DFT results

At the PBEsol level, beta-WP2 (under +6.75% shear between [010] and [100]) shows a density of states within about 0.2 eV of the Fermi level of 0.179 states/eV per atom, a Drude plasma energy (mean over directions) of 2.262 eV, a resistivity times mean free path, ρλ (mean over directions) of 41.90 10⁻¹⁶ Ω m², an energy relative to the unstrained cell of 27.83 meV/atom and a shear stress of 9.077 GPa.
According to r2SCAN, MgCd3SeS3 (space group R3m) has an electron effective mass of 0.18 electron masses.
According to r2SCAN, Rb2Ca2SbBi (space group P4mm) has a volume of 42.1 Å³ per atom.
At the SevenNet-0 (machine-learned potential) level, LaLu3Se4F4 (space group #44) shows a bulk modulus of 89 GPa.